Within rSCAN, the (110) surface of Cu2ZnGeS2Se2 (Pmn21) (10.0 Å film) is found to have an EA of 3.85 eV. Within DFT-HSE06, the (100) surface of YSc2N3 (Cmcm) (17.1 Å film) is found to have an EA of 2.12 eV. AcNaPo2(11-20) surface (R-3m) (12.0 Å thick film) was studied in DFT-PBEsol, where its EA equals 3.11 eV. Within DFT-r2SCAN, the (110) surface of MgCN2 (I-42d) (6.3 Å film) is found to have an EA of 1.85 eV.